DFT results

| Compound | Symmetry | Case | Theory | Remark | Result |
|---|---|---|---|---|---|
| a-InGaO (In:Ga = 1:2) | - | O atom (neighbours Ga at 1.82 Å (which has 3 O), Ga at 1.90 Å (6 O), In at 2.16 Å (6 O); 3.12 Å from the defect) at an O vacancy (charge +1; the missing O was bonded to 2 In and 2 Ga; nearest metals Ga at 1.7 Å, In at 2.0 Å, In at 2.4 Å, Ga at 2.5 Å and Ga at 3.4 Å) | LAK on r²SCAN geometries | a learned potential made the glass; this form is never the stable one in HSE06 | s-orbital spin population in the atom's PAW sphere 0.003 electrons; p-projected spin density integrated over the atomic PAW sphere 0.047 electrons |
| interstitial nitrogen impurity just beneath the (110) face of molybdenum | - | most stable subsurface site at depths of 2.15 to 4.3 Å, 1.8 N per nm² | rev-vdW-DF2 | this method missed its lab check on pure metals | nitrogen absorption energy (gas reference: NH3 minus 3/2 H2, negative for exothermic uptake) 1.08 eV; E_rel with respect to N_ads 2.08 eV |
| bare Ru(0001) surface | - | reaction [C5HF6O2]* + RuO4 → [C5HF6O2]O2RuO2* at a full inhibitor layer of hexafluoroacetylacetone (enol) (bound by Hhfac → C5HO2F6* + ½ H2; 2.5 per nm²), in-plane cell area 1.57 nm² | rev-vdW-DF2//r²SCAN+rVV10 | not checked against measurements | transition-state level, with the zero of energy at the separated reactants 0.79 eV; activation barrier from the adsorbed state 1.03 eV; final-state energy with products adsorbed, relative to reactants at infinite separation -0.09 eV |
| monoclinic HfO2 | P21/c | interstitial Ag, net spin 0 μB at charge +1 and 1 μB at charge 0 | HSE06 hybrid DFT | one charge is never the lowest (negative U); from an extrapolated curve; such values missed their lab check | energy released on relaxing charge state 0 from the equilibrium geometry of charge state +1 to its own 0.91 eV; S (q = 0, from the q = +1 geometry) 25 |
| gaseous C12H27B (SMILES CC(C)(C)B(C(C)(C)C)C(C)(C)C) | - | from the crystal with space group P63 | rev-vdW-DF2 | - | dipole moment magnitude 0.12 D; harmonic wavenumber of the lowest-frequency vibrational mode 63 cm⁻¹; average boron–carbon bond length 1.631 Å |
| wurtzite Al0.75Sc0.25N with Ga on 8.33% of the cation sites | - | (0001) film at -2% biaxial strain, one quasi-random Al32Sc12Ga4N48 cell, single domain | DFT (PBEsol) | not checked against measurements | e33 piezoelectric coefficient 1.60 C/m2; e31 piezoelectric coefficient -0.76 C/m2; e15 piezoelectric coefficient -0.43 C/m2; e31,f piezoelectric coefficient of a substrate-clamped film -1.49 C/m2 |
| initially bare α-Al2O3(0001) slab carrying 5.1 adsorbed HBr per nm² | - | removal of one surface atom as AlBr3(g), 1.37 nm² slab cell | RPBE//r²SCAN+rVV10 | not checked against measurements; an upper bound | energy of removal at the most favourable site found, using surface ligands where any are needed 4.77 eV |
| diamond cubic elemental silicon | - | interstitial O complexed with interstitial H (O_i–H_i), charge 0, spin 1/2, about Cs symmetry, nucleus: Si with 4 Si at 2.34 to 2.36 Å, 5.67 Å from the atom with the most spin | DD-PBE0 on HSE06 geometries | this charge is never the stable one; probably depends on the cell's size | Voronoi spin population of the atom 0.006 electrons |
| α-cristobalite SiO2(101) with 2.4 OSiMe3 and 2.4 OH per nm² | - | recoil ejection of H from the surface, one trajectory with 5.152 eV imparted along the outward normal to the topmost atom, H, held to the surface by 1 H-C bond, 1.63 nm² surface cell at 0 K | r²SCAN molecular dynamics | - | ΔPE at 1.83 fs 1.78 eV; ΔPE at 4.37 fs 3.69 eV; ΔPE at 8.33 fs 4.38 eV; ΔPE at 13.99 fs 4.49 eV; ΔPE at 20.91 fs 4.56 eV |
| unimolecular decomposition RuOBr2⁻ → Br + RuOBr⁻ in vacuum | - | - | ωB97M-V//ωB97X-D3(BJ) | not checked against measurements | ΔE_diss(0 K) 3.47 eV |
| gas-phase reaction PbF4 → PbF3 + F | - | - | a collision-limit estimate on ωB97M-V//PBE0-D3(BJ) | not checked against measurements | common logarithm of an upper bound on the high-pressure-limit rate constant in s⁻¹ at 200 °C -15.6; common logarithm of an upper bound on the high-pressure-limit rate constant in s⁻¹ at 300 °C -9.8; common logarithm of an upper bound on the high-pressure-limit rate constant in s⁻¹ at 400 °C -5.7 |
| gas-phase DEA reaction MoH2F4 + e⁻ → MoH2F3 + F⁻ | - | - | r²SCAN-D4//ωB97X-D3(BJ) | not checked against measurements | E_th (thermochemical, 0 K) 0.74 eV |
| layer of Pt adatoms on the Pt(111) surface | - | slab cell with a surface area of 1.29 nm² | rev-vdW-DF2 | not checked against measurements; lies above a mixture of thinner and denser layers in rev-vdW-DF2 | mean energy of formation per adsorbate from Pt(s) at 2.3 per nm² 0.82 eV; mean energy of formation per adsorbate from Pt(s) at 4.7 per nm² 0.62 eV; mean energy of formation per adsorbate from Pt(s) at 7.0 per nm² 0.45 eV; mean energy of formation per adsorbate from Pt(s) at 9.3 per nm² 0.32 eV; mean energy of formation per adsorbate from Pt(s) at 11.7 per nm² 0.20 eV |
| amorphous phase of In-Ga-Zn-O with 5:1:6 cation stoichiometry | - | In atom (neighbours O at 2.14, 2.18, 2.20, 2.22 and 2.47 Å; H at 1.86 Å; nearest metal Zn at 2.96 Å; 1.86 Å from the defect) at interstitial H (charge -1; as H on metal; nearest metals In at 1.9 Å, Zn at 1.9 Å, Zn at 2.4 Å, In at 2.5 Å and Ga at 3.2 Å) | LAK ΔSCF on r²SCAN geometries | not checked against measurements; a learned potential made the glass; usually not the lowest form at this charge; without the cell's charged background, about 0.2 eV higher per unit of positive charge | XPS chemical shift ΔE_b of the In 3d level relative to its mean in the defect-free film -0.11 eV |
| a-C:H with 36 at.% H (modeled as C96H54) | - | one H2O molecule | transition-state theory on r²SCAN+rVV10 | not checked against measurements; the glass is a bond-switching model; for the intact gas, which may also react with the glass; uncertain by an order of magnitude or more; a real film may be far more permeable | log10 permeability in mol/(m s Pa) at 200 °C (dilute-gas limit, median of 5 cells) -25.9; log10 permeability in mol/(m s Pa) at 400 °C (dilute-gas limit, median of 5 cells) -22.6 |
| Si-terminated fluorite NiSi2(111) with 8.0 F atoms per nm², deposited at random and annealed | - | mean of 2 samples, cut with its top layer 0.78 Å above the next (Ni) layer, 151 Å² surface cell | PBEsol + Boltzmann transport | the same calculation in r2SCAN missed its lab check on pure metals | 1 − p, with p the Fuchs specularity parameter (0 for specular reflection) 0.679; (ρ − ρ_bulk)·d per surface of a thick film 19.22 μΩ cm nm |